Simulation summary

formula; case; method; remark; defect transition level (-1/-2) above EV of Si0.25Ge0.75 [eV]; distance below the Si0.25Ge0.75 CBM of the Fermi level at which charge states -1 and -2 have equal formation energy [eV]; Et − Ev (-1/-2), a-SiO2 [eV]; trap depth below the conduction band of amorphous SiO2, -1/-2 transition [eV]
a Ge vacancy near the interface of SiO2 on relaxed Si0.25Ge0.75(001); 9.0 Å into the Si0.25Ge0.75 from interface 2, at a site bonded to 3 Ge + 1 Si; hybrid DFT (HSE06); "one site in one model; a nearby site is lower; a lower state of another sort isn't counted; not converged with the cell's size; this method missed its lab check"; 0.37; 0.46; 4.73; 2.74